Simulation summary

According to DFT (PBE), SmPd5Ge (P4/mmm) has an average volume per atom of 17.5 Å³ per atom. According to DFT (r2SCAN), W$_2$ReB$_2$ (#128) has an average volume per atom of 11.3 Å³ per atom. At the DFT (r2SCAN) level, ordered YAs$_{0.25}$P$_{0.75}$ (#12) shows a calculated E$_{gap}$ of 0.00 eV. According to DFT (r2SCAN), Zr$_7$Rh$_3$ (#186) has a magnetic moment per atom of 0.00 μB/atom.